DFT results

[HSE] FePd4Pt4 in C2/m: density of states within about 0.2 eV of the Fermi level = 0.556 states/eV per atom, spin polarisation near the Fermi level = -55.35 %, largest spin moment on one atom = 3.792 μB